First-principles data

(21-30) 180° domain wall in wurtzite AlN, IDB* inversion domain boundary, kinks every 2½ unit cells, wall step by motion of these kinks, biaxial strain of +4% normal to the c axis | HSE06 on r2SCAN+rVV10 geometries (remark: not checked against measurements; small changes of the gap are unreliable) | theoretical bandgap (of a single domain, on the supercell's k-mesh) 4.79 eV | theoretical bandgap (with the walls, on the supercell's k-mesh) 4.70 eV | E_VBM − E_VBM(single domain) 0.07 eV | conduction-band edge shift relative to a single domain -0.03 eV
SiHCl3 on an initially clean TiO2(101) surface, anatase polymorph, coverage 0.86 × 10¹⁴ cm⁻², molecular state | ωB97M-V//r2SCAN+rVV10 (remark: not checked against measurements; at best metastable, as a reacted form is lower in r2SCAN+rVV10) | energy of adsorption, negative when adsorption is favorable -0.78 eV
metal-insulator-metal stack of monoclinic (010) HfO2 with (001) TiN electrodes and an additional oxygen dose of 3.7 × 10¹⁴ atoms/cm², Hf atom (bonded to 6 O at 2.04 to 2.16 Å; 3.4 Å into the monoclinic HfO2(010) from the electrode's outer plane) in a stack | LAK ΔSCF on r2SCAN geometries (remark: atoms' shifts narrowly missed their lab check; one small model of the interface; a final state screened by an electron from the metal, up to 1 eV under the poorly screened one; the shift's zero is unsure by a few tenths of an eV; the frozen core made Hf's shifts 21% too large in test molecules) | Hf 4f CLS vs. mean BE in m-HfO2(010) at 3–5.5 Å from the metal 0.02 eV
initially bare Al(110), after adsorbing 2.2 F per nm², reaction F(g) → F(surface), 0.90 nm² cell | RPBE//r2SCAN+rVV10 (remark: r2SCAN+rVV10 missed its lab check) | mean differential reaction energy over the range from zero to this coverage -5.11 eV
NiAl (nickel monoaluminide) [Pm-3m, No. 221], freestanding 1.82-nm-thick (110)-oriented thin film, 9 ML thick | r²SCAN (remark: not checked against measurements) | excess energy with respect to bulk at 0 K 0.143 eV atom⁻¹ | (E − E_bulk)/A at 0 K (A the nominal surface area) 1.79 J/m2
ligand substitution reaction [Cr(NH3)4(H2O)2]³⁺ + NH3 → [Cr(NH3)5(H2O)]³⁺ + H2O in water | PBE0-D3(BJ)/SMD//B3LYP-D4 with 12 explicit outer waters (remark: the same calculation in ωB97M-V/SMD missed its lab check; the method's mean absolute error on like measurements is 2.2 log units) | binding constant expressed as log10 K at 25 °C 3.7
wurtzite AlN with Sr on 8.33% of the cation sites and Ti on 8.33% of the cation sites, stress-free, one quasi-random Al40Sr4Ti4N48 cell | r2SCAN+rVV10 | average Bader charge of Al 2.49 e | average Bader charge of Sr 1.41 e | average Bader charge of Ti 2.05 e | average Bader charge of N -2.36 e
MoO2Cl2 on a Si(100)-(2×1) slab whose dimer atoms each carry one F, coverage 0.85 × 10¹⁴ cm⁻², molecular state | r2SCAN+rVV10 (remark: a bond of the surface opens) | closest bonding distance of adsorbate O to surface Si 1.68 Å | largest Δr(Mo–O) upon adsorption 0.283 Å | largest Δr(Mo–Cl) upon adsorption 0.011 Å
amorphous SiO2 after drying, with 1.4 free OH/nm² and exposed, strained Si centers, N atom (bonded to 3 H, and to Si of the surface) of intact adsorbed NH3, coverage = 0.69/nm2 | HSE06 ΔSCF on r2SCAN+rVV10 geometries (remark: not checked against measurements; one small patch, and a learned potential made the glass; the surface is metastable, as it has a lower form) | N 1s chemical shift referenced to the nitrogen atom bonded to 3 H in the free NH3 molecule 2.94 eV
F-43m InAs containing 5.6×10²⁰ cm⁻³ of Si_In defects (3.12% of In sites), ordered doping with neutral centers, lattice parameters constrained to undoped r2SCAN+rVV10 values, excluding spin-orbit coupling | HSE06 on r2SCAN geometries (remark: this method missed its lab check; the sampled k-points may miss some valleys) | upward shift of the absorption onset energy (pristine host, same electron density, uniform neutralising background) 1.449 eV | optical effective mass for the same electron doping modelled by a uniform neutralising background instead of dopants 0.228 m_e | bare free-carrier plasmon energy of the impurity-free host with the same number of added electrons in jellium 1.83 eV
Ge1 Pd1 Ti1 [Pnma, No. 62], structure optimized with r2SCAN, axes chosen so that c > a > b | LAK + Boltzmann transport with a constant mean free path (remark: the same calculation in r2SCAN missed its lab check; its Fermi surface is small, so slight doping could change this greatly) | initial slope dρ_H/dB of the ordinary Hall resistivity for B ∥ a at 295 K (negative if electron-like) -5.24 ×10⁻¹⁰ m³/C | ordinary Hall coefficient for B ∥ b and ωcτ ≪ 1 at 295 K (RH < 0 for electrons) 107 ×10⁻¹⁰ m³/C | low-field ordinary Hall coeff. (295 K, B ∥ c, n-type negative) 43.3 ×10⁻¹⁰ m³/C | direction-averaged ordinary low-field Hall coefficient RH at 295 K (negative for electrons) 48.2 ×10⁻¹⁰ m³/C
a-In-Ga-Zn-O (In:Ga:Zn = 2:1:2) containing an H_i defect, site average, O bonded to 2×Ga + 2×Zn | r²SCAN (remark: a learned potential made the glass; not checked against measurements) | energy relative to the mean O site, charge state +1 0.15 eV
Gd-doped wurtzite Al0.83Sc0.17N with Gd on 12.5% of cation sites, zero stress, one Al34Sc8Gd6N48 special quasirandom structure (SQS) | GGA-PBEsol (remark: the same calculation in r2SCAN+rVV10 missed its lab check) | square of the thickness-mode electromechanical coupling factor kt 16.7 %
the reaction Al(CH3)3Br* → Al(CH3)2Br* + CH3* on Mo(110) | rev-vdW-DF2 (remark: this method missed its lab check; an adsorbate has partly split; a pose with a barely broken bond is lower; the path may rise further; only an estimate, as no saddle converged; a reactant or product has no intact minimum; further bonds break past the saddle) | transition-state energy relative to the adsorbed reactant 0.17 eV
Ba3Pb5 [Cmcm], r2SCAN structure, axes b < a < c | LAK | Sharvin conductance per unit area through the (111) plane 0.195 ×10¹⁵ S/m²
cleavage of the CClBr2–H bond in gas-phase CHClBr2 | PBE0-D3(BJ)//ωB97X-D3(BJ) (remark: not checked against measurements) | D_0 3.76 eV